crystal	space group	functional	lowest photon energy with direct absorption coefficient α_dir ≥ 1 μm⁻¹ [eV]	calculated onset–gap separation (E_onset − E_gap) [eV]	lowest photon energy with direct absorption coefficient α_dir ≥ 10 μm⁻¹ [eV]	direct-transition absorption coefficient α(589 nm) [per μm]	ideal solar cell efficiency for a 0.5 μm thick absorber with direct absorption only [%]
rhombohedral CaGeO3 (calcium metagermanate)	#148	r²SCAN shifted to the HSE06 gap	6.16	0.38	6.56	0.00	0.0
monoclinic CsFeInCl6	#5	r²SCAN+U+rVV10 shifted to the HSE06 gap	3.57	0.03	5.30	0.00	0.5